formula, system, method, result
monoclinic (P21/c) HfO2 with Nd on 18.8% of the cation sites and compensating vacancies on 4.69% of the O sites, "stress-free, one quasi-random Hf26Nd6O61 cell", r2SCAN+rVV10, CN_eff(Nd) 6.5; mean bond length around Nd 2.356 Å; CN_eff(Hf) 6.3; mean bond length around Hf 2.119 Å; CN_eff(O) 3.2; mean bond length around O 2.141 Å
tetragonal (P42/nmc) ZrO2 with Nd on 12.5% of the cation sites and compensating vacancies on 3.12% of the O sites, "stress-free, one quasi-random Zr28Nd4O62 cell", r2SCAN+rVV10, CN_eff(Nd) 7.7; mean bond length around Nd 2.400 Å; CN_eff(Zr) 6.8; mean bond length around Zr 2.160 Å; CN_eff(O) 3.5; mean bond length around O 2.178 Å